First-principles data

[r2SCAN] V2CAs MAX phase: modulus of rigidity (G) = 130 GPa, elastic modulus = 324 GPa
[r2SCAN] Dy3NiSi2 (Pnma): modulus of rigidity (G) = 51 GPa, elastic modulus = 127 GPa
[r²SCAN+rVV10] SrBr2·H2O (Pnma, no. 62): modulus of rigidity (G) = 15 GPa, elastic modulus = 40 GPa
[r2SCAN] Co8H (P-3m1, no. 164): modulus of rigidity (G) = 100 GPa, elastic modulus = 259 GPa
[r2SCAN] BaCu5As3 (Cmcm, no. 63): modulus of rigidity (G) = 38 GPa, elastic modulus = 100 GPa
[r2SCAN] O3-NaScO2 (R-3m, no. 166): modulus of rigidity (G) = 81.5 GPa, elastic modulus = 198 GPa
[PBEsol] YGe3 (Cmcm, no. 63): modulus of rigidity (G) = 57 GPa, elastic modulus = 139 GPa
[r²SCAN+rVV10] Ag2BeSiTe4 (I-4): modulus of rigidity (G) = 20 GPa, elastic modulus = 52 GPa
[r²SCAN+U+rVV10] paramelaconite (Cu4O3): modulus of rigidity (G) = 20 GPa, elastic modulus = 57 GPa
[r²SCAN+U] bonshtedtite (sodium iron carbonate phosphate): modulus of rigidity (G) = 19 GPa, elastic modulus = 52 GPa
[r2SCAN] Ba3Nb2O7 (I4/mmm): modulus of rigidity (G) = 70 GPa, elastic modulus = 179 GPa
[r2SCAN] CaAuTl (Cmcm): modulus of rigidity (G) = 14 GPa, elastic modulus = 39 GPa